Simulation summary

formula	space group	system	functional	remark	result
Co₂ZnSn (110) surface	#123	6.4 Å slab	RPBE	-	WF 4.43 eV
B2 ruthenium monosilicide	-	-	r²SCAN	-	average volume per atom 12.4 Å³/atom
MgSnAs₂	#160	In_Mg defect, 1 of 7 replaced	GGA-PBE	doubtful: it includes the strain energy of another functional's geometry	substitution energy 0.36 eV
3R-MoS2	R3m	sheet, 1 layer	GGA-PBEsol	-	m_e* 0.47 m₀
MnIrBr₆	#15	-	vdW-DF-cx	-	average volume per atom 26.3 Å³/atom
Ti4CS	I-4m2	(100) surface, 4.5 Å film	GGA-PBEsol	doubtful: it includes the strain energy of another functional's geometry	surface energy σ 1.28 J m⁻²
InGaAl2Sb4	P-4m2	-	MACE-MPA-0+D3(BJ) (machine-learned potential)	-	G_VRH 23.13 GPa; polycrystalline Young's modulus (Hill) 60.83 GPa; elastic stiffness constant C11 92.89 GPa; elastic stiffness constant C12 25.67 GPa; elastic stiffness constant C13 45.47 GPa; elastic stiffness constant C33 74.23 GPa
ScZnInO₄	#160	-	GGA-PBEsol	-	average volume per atom 12.5 Å³/atom
Ge₂SSe₃	#5	-	GGA-PBEsol	-	theoretical largest eigenvalue gap in the neighborhood of the Fermi level 1.426 eV; theoretical energy gap between occupied and unoccupied states 1.426 eV
simple cubic germanium (111) surface	-	6.2 Å slab	GGA-PBEsol	doubtful	avg. NN distance r_NN 2.460 Å; shortest nearest-neighbor distance 2.460 Å
InGa₂Al₃As₄P₂	#1	-	GGA-PBEsol	-	ΔE_f -0.36 eV/atom
copper monoxide (101) surface	#131	7.7 Å slab	GGA-PBE	-	avg. NN distance r_NN 1.880 Å; vertical distance between the film's topmost and bottommost nuclei 6.207 Å; shortest nearest-neighbor distance 1.843 Å